compound; space group; case; method; remark; result
tetragonal W-Pt-Zn compound WPt6Zn; P4/mmm; neutral antisite Pt on the Zn sublattice (Pt_Zn), 32 atoms/cell; DFT-r2SCAN; -; density of states within about 0.4 eV of the Fermi level 0.630 states/eV per atom
tetragonal In-Ga-Sn compound InGa2Sn; P4/nmm; neutral vacancy on the Ga sublattice (V_Ga) (8-fold site), 32 atoms/cell; DFT-HSE06; doubtful; density of states within about 0.4 eV of the Fermi level 0.466 states/eV per atom
rhombohedral Sc-Fe-Ir compound Sc2Fe3Ir; R-3m; Co on the Fe site (Co_Fe), sublattice concentration 1/12; DFT-HSE06; -; "density of states within about 0.4 eV of the Fermi level 0.289 states/eV per atom; spin polarisation near the Fermi level -12.47 %; net spin moment of the cell 27.19 μB; largest spin moment on one atom 3.000 μB"
Sc3Ru2Ni; P4/mmm; Zn substituting for Ni, 1 in 4; DFT-PBEsol; -; density of states within about 0.4 eV of the Fermi level 0.503 states/eV per atom
V2MoAu; P4/mmm; neutral V vacancy, 32-atom cell; r2SCAN+D3(BJ)-ATM; -; density of states within about 0.4 eV of the Fermi level 1.029 states/eV per atom
monoclinic Ba-Pd-Ag compound Ba3Pd7Ag2; C2/m; Zn on the Ag site (Zn_Ag), sublattice concentration 1/6; DFT-HSE06; -; density of states within about 0.4 eV of the Fermi level 0.190 states/eV per atom
cubic Np-Co compound NpCo2; Fd-3m; La on the Np site (La_Np), doped with 25% lanthanum; DFT-r2SCAN; doubtful: the cells may be in different spin or electronic states, so their differences needn't come from the stated change; "density of states within about 0.4 eV of the Fermi level 1.305 states/eV per atom; spin polarisation near the Fermi level -43.86 %; net spin moment of the cell 1.712 μB; largest spin moment on one atom 3.643 μB"
rhombohedral Ba-Pt-Pd-Au compound Ba6Pt2PdAu; R3; Mn on the Pt site (Mn_Pt) (site 1 of 2), sublattice concentration 1/6; optPBE-vdW; -; "density of states within about 0.4 eV of the Fermi level 0.722 states/eV per atom; spin polarisation near the Fermi level -11.39 %; net spin moment of the cell 3.774 μB; largest spin moment on one atom 3.896 μB"
α-molybdenum diboride; P6/mmm; N on the B site (N_B), sublattice concentration 1/16; r2SCAN+SOC; -; density of states within about 0.4 eV of the Fermi level 0.352 states/eV per atom
monoclinic La6GeBi2Te3; C2/m; neutral La self-interstitial (La_i), 36 atoms/cell; DFT-r2SCAN; -; density of states within about 0.4 eV of the Fermi level 0.471 states/eV per atom
tetragonal Mg-Rh-Ga compound Mg4RhGa; I4/mcm; Zn on the Ga site (Zn_Ga), sublattice concentration 1/4; OFR2; -; density of states within about 0.4 eV of the Fermi level 0.394 states/eV per atom
orthorhombic Mn-Fe-Pd-Ni compound MnFePd2Ni4; Pmm2; -; GAM; -; "density of states within about 0.4 eV of the Fermi level 0.744 states/eV per atom; spin polarisation near the Fermi level -56.16 %; largest spin moment on one atom 3.688 μB"
tetragonal magnesium lanthanum indium silicide Mg2LaInSi; I4mm; Zn on the Mg site (Zn_Mg), sublattice concentration 1/10; SG4; -; density of states within about 0.4 eV of the Fermi level 0.479 states/eV per atom
rhombohedral indium selenide In3Se4; R-3m; -; rVV10; -; density of states within about 0.4 eV of the Fermi level 0.210 states/eV per atom
Zr2VFe3; P63/mmc; -; DFT-PBEsol; -; "density of states within about 0.4 eV of the Fermi level 1.155 states/eV per atom; spin polarisation near the Fermi level -14.26 %; largest spin moment on one atom 1.090 μB"
C40 titanium disilicide; P6_222; -; HISS; -; density of states within about 0.4 eV of the Fermi level 0.296 states/eV per atom
Ta2Sn4Pt2PSe15; Cm; close pair; HISS; -; density of states within about 0.4 eV of the Fermi level 0.207 states/eV per atom
tetragonal gold tin antimonide AuSn3Sb2; I4/mmm; neutral vacancy on the Sb sublattice (V_Sb), 30 atoms/cell; DFT-r2SCAN; -; density of states within about 0.4 eV of the Fermi level 0.432 states/eV per atom
tetragonal Ba-Ca-Zn compound BaCaZn; P4/nmm; Cu on the Zn site (Cu_Zn), sublattice concentration 1/8; DFT-r2SCAN; -; density of states within about 0.4 eV of the Fermi level 0.901 states/eV per atom
Ti2Co3Ni; R-3m; Mo substituting for Ti, 1 in 8; DFT-PBEsol; doubtful: the cells may be in different spin or electronic states, so their differences needn't come from the stated change; density of states within about 0.4 eV of the Fermi level 1.403 states/eV per atom
tetragonal In-Mn-Rh compound InMn2Rh3; P4/mmm; -; DFT-r2SCAN; -; "density of states within about 0.4 eV of the Fermi level 0.643 states/eV per atom; spin polarisation near the Fermi level 51.75 %; largest spin moment on one atom 3.876 μB"
cubic Au-Cu compound AuCu; Pm-3m; Cd on the Au site (Cd_Au), sublattice concentration 1/16; BEEF-vdW; -; density of states within about 0.4 eV of the Fermi level 0.295 states/eV per atom
hexagonal Sr-Ca-Ni-Sn compound SrCaNi4Sn2; P-6m2; neutral vacancy on the Ca sublattice (V_Ca), 32 atoms/cell; DFT-HSE06; -; density of states within about 0.4 eV of the Fermi level 0.487 states/eV per atom
hexagonal Ti4AuSiN2; P-6m2; neutral Au self-interstitial (Au_i), 32 atoms/cell; SOGGA; -; density of states within about 0.4 eV of the Fermi level 0.536 states/eV per atom
orthorhombic Sc-Pt-Al compound ScPtAl; Pnma; -; DFT-r2SCAN; -; density of states within about 0.4 eV of the Fermi level 0.479 states/eV per atom
orthorhombic strontium zinc silicide Sr4Zn3Si; Pmm2; neutral vacancy on the Zn sublattice (V_Zn) (site 3 of 3), 32 atoms/cell; r2SCAN+rVV10; -; density of states within about 0.4 eV of the Fermi level 0.701 states/eV per atom
ScAg4; I4/m; -; vdW-DF3-opt1; -; density of states within about 0.4 eV of the Fermi level 0.338 states/eV per atom
gamma-trititanium pentoxide; -; Rh on the Ti site (Rh_Ti) (site 1 of 2), sublattice concentration 1/12; GFN1-xTB (tight binding); -; density of states within about 0.4 eV of the Fermi level 1.106 states/eV per atom
trigonal Ca-Al-Sn compound Ca3Al4Sn2; P31m; neutral antisite Ca on the Sn sublattice (Ca_Sn), 54 atoms/cell; MS-PBEl; -; density of states within about 0.4 eV of the Fermi level 0.346 states/eV per atom
hexagonal yttrium platinum arsenide YPtAs; P6_3/mmc; La on the Y site (La_Y) (site 1 of 2), sublattice concentration 1/12; MS-B86bl; -; density of states within about 0.4 eV of the Fermi level 0.276 states/eV per atom
A15 W3Si; -; neutral H interstitial (H_i), 32 atoms/cell; HISS; -; density of states within about 0.4 eV of the Fermi level 0.339 states/eV per atom
Pt6Cu5; P1; Mn substituting for Cu (site 4 of 5), 1 in 15; r2SCAN+rVV10; -; "density of states within about 0.4 eV of the Fermi level 0.664 states/eV per atom; spin polarisation near the Fermi level 1.13 %; net spin moment of the cell 4.801 μB; largest spin moment on one atom 4.111 μB"